Simulation summary

[vdW-DF-cx] Cu2RuO5 [C2/m], neutral vacant Cu site (5-fold site), 32 atoms per supercell: electronic density of states near the Fermi level (within about 0.4 eV) = 0.547 states/eV per atom
[DFT-r2SCAN] ordered Si1.5Ge0.5C [P-4m2], neutral vacant Ge site, 48 atoms per supercell: average outward breathing displacement of the defect's nearest neighbours = -0.267 angstrom, displacement d_max of the most displaced host atom = 0.356 angstrom
[HISS] (010) ordered Mg0.5Zn0.5Te surface [Pna21], 4.4 Å thin film: calculated smallest direct gap = 4.024 eV
[DFT-HSE06] CaGeO3 perovskite [Pnma], Cu substituting for Ca, 1 in 8 (remark: doubtful): calculated largest Eg near the Fermi energy = 2.891 eV
[r2SCAN+SOC] LiReO3 [R3c], neutral Re-on-Li antisite, 40-atom cell, from the pure elements (remark: doubtful: it includes the strain energy of another functional's geometry): energy of formation = 4.5 eV
[HSE12s+SOC] Zn2ZrSc [Fm-3m]: electronic density of states near the Fermi level (within about 0.2 eV) = 0.654 states/eV per atom, ⟨vF⟩ = 3.308 10⁵ m/s
[rVV10] TeI4 [P-1], neutral vacant I site (site 3 of 4), supercell of 30 atoms, under iodine-rich conditions: energy of formation = 1.6 eV
[DFT-r2SCAN] VCuGa2 [P4/mmm], neutral V-on-Cu antisite, 32-atom cell: average outward breathing displacement of the defect's nearest neighbours = -0.008 angstrom, displacement d_max of the most displaced host atom = 0.053 angstrom
[DFT-r2SCAN] FeHf5Sb2 [C2/c]: cell length a = 12.18 angstrom, b-axis length = 10.83 angstrom, cell length c = 5.560 angstrom
[MACE-MPA-0 (machine-learned potential)] (010) AlGa5N3Sb3 surface [Cm], 16.7 Å thin film: surface energy σ = 0.2 J m⁻²
[N12-SX] CdAgCsTe2 [I-4m2]: calculated smallest direct gap = 1.772 eV
[r2SCAN+D3(BJ)-ATM] chalcopyrite SnCdP2, Cd-site Rh, substituted fraction x = 1/8: ΔE_sub = 0.5 eV
[DFT-r2SCAN] Ba4Mg5Y, (110) film, about 12 Å thick (on the ordered crystal's own axes), with Ca for the outermost Ba: electronic density of states near the Fermi level (within about 0.2 eV) = 0.992 states/eV per atom
[r2SCAN+SOC] (101) GaRu3Ti2 surface [P4/mmm], 11.5 Å thin film (remark: doubtful: it includes the strain energy of another functional's geometry): surface energy σ = 2.9 J m⁻²
[DFT (LDA)] (010) PbLiCsSe2 surface [C2/m], 9.0 Å thin film (remark: doubtful: it includes the strain energy of another functional's geometry): surface energy σ = 0.3 J m⁻²
[MS1] Cd2CaCs2S4 [C2/m]: effective mass of electrons = 0.33 m0
[DFT-PBEsol] Al5Ga3N7P [P3m1], Al-site Sn (site 1 of 5), substituted fraction x = 1/15 (remark: doubtful: the moment doesn't fit the electron count, so bands are partly filled on this k-mesh): total magnetization of the cell = 0.554 μ_B, highest spin moment of any atom = 0.087 μ_B
[DFT-PBEsol] AgFrS [Cmcm]: Debye temperature ΘD from the average sound velocity = 99.49 K
[DFT-PBEsol] (11-20) Ga2Tb surface [P6/mmm], 4.2 Å thin film: work function = 4.0 eV
[DFT-r2SCAN] Y8SiBi3Te4 [R-3m], neutral vacant Te site (site 2 of 2), 32-atom cell, μi = μi(pure element): energy of formation = 4.2 eV
[vdW-DF] SrNiAs2 [Cmcm] (remark: doubtful): electronic density of states near the Fermi level (within about 0.2 eV) = 0.331 states/eV per atom
[r2SCAN+SOC] ordered Mg0.25Zn0.75Pt [I4/mmm]: electronic density of states near the Fermi level (within about 0.4 eV) = 0.221 states/eV per atom
[MACE-MPA-0 (machine-learned potential)] Ir5Co3Rh [Imm2]: bulk elastic modulus = 299 GPa
[DFT-PBEsol] Cr3Ti3CN5 [P3m1], neutral vacant N site (site 4 of 5), 48-atom cell, μi = μi(pure element) (remark: not the ground state; doubtful): energy of formation = 0.4 eV